- low-cristobalite SiO₂(101) (single-silanol coverage: 4.9 nm⁻²), band of the O-H stretch of hydrogen-bonded OH bonded to Si (one mode per cell) at the reacting site after the step Hf-O-H* + TiCl4 → Hf-O-TiCl3* + HCl (earlier: HfCl4 binds at O-H and loses Cl as HCl, then H2O replaces the grafted group's Cl with OH, releasing HCl (three times)), lateral cell size 1.6 nm²: r2SCAN+rVV10 (remark: such values missed their lab check in r2SCAN+rVV10; the product may have lower forms; rough for a hydrogen-bonded group) anharmonic frequency (Morse estimate) 3294 cm-1